Simulation summary

| compound | space group | case | functional | remark | result |
|---|---|---|---|---|---|
| VSe | P63/mmc | +2.4% biaxial strain in the (10-10) plane, other dimensions held | PBEsol | not the ground state | electronic density of states near the Fermi level (within about 0.2 eV) 0.928 states/eV per atom; mean carrier speed at the Fermi energy 2.275 10⁵ m/s; spin polarization around the Fermi energy 57.27 %; max. atomic spin moment m$_s$ 1.993 Bohr magnetons; energy difference ΔE with respect to the unstrained lattice 11.49 meV per atom; avg. in-plane stress (+ = tension) 4.671 GPa |
| intermetallic La$_4$Fe$_4$AlGa | C2 | - | PBEsol | - | electronic density of states near the Fermi level (within about 0.2 eV) 1.041 states/eV per atom; spin polarization around the Fermi energy -26.42 %; max. atomic spin moment m$_s$ 1.042 Bohr magnetons |